Simulation summary

ZrMnPt2, film with its surfaces parallel to the (100) planes, about 8 Å thick, with iron in place of the outermost manganese by PBEsol → mean distance to the nearest neighbour 2.656 Å, height between the outermost atoms 5.801 Å, distance from a replaced site to the nearest atom of the rest of the film 2.613 Å
iron, film with its surfaces parallel to the (0001) planes, about 8 Å thick, with indium in place of the outermost iron by PBEsol (remark: doubtful) → mean distance to the nearest neighbour 2.376 Å